Simulation summary

Compound  Symmetry  Functional  Result
KIn2I3  I4/mmm  r2SCAN+rVV10 shifted to the HSE06 gap  real part of the refractive index at 589 nm with the electric field perpendicular to c 2.96; c-axis refractive index at 589 nm 2.55
monoclinic PdLa2Ge2  No. 12  DFT-r2SCAN  V_zz(Pd) 17.2 ×10²¹ V/m²; (V_xx − V_yy)/V_zz at the Pd site 0.01; size of the Pd NMR quadrupolar coupling C_Q 274 MHz; highest pure quadrupole resonance frequency of palladium 82.3 MHz
tetragonal Cu2RuY3  No. 123  DFT-r2SCAN  mean Y Bader volume 15.9 Å3; mean Ru Bader volume 26.6 Å3; mean Cu Bader volume 24.1 Å3
monoclinic PbFeSe2O8  No. 12  r2SCAN+U  mean Pb Bader volume 22.3 Å3; mean Fe Bader volume 9.5 Å3; mean Se Bader volume 8.4 Å3; mean O Bader volume 15.7 Å3